GGA-PBEsol run on Mn adatom on Rh(111) finished: nearest-neighbor Rh distance at the saddle point of the minimum-barrier hop = 2.37 angstrom, Δz from the clean surface's topmost atom, at the saddle point of the hop with the lowest activation energy = 1.91 angstrom, Bader charge at the saddle point of the lowest-barrier hop = 0.63 e, abs(m_s) of the adatom from Hirshfeld partitioning, saddle point of the lowest-barrier hop = 4.23 μB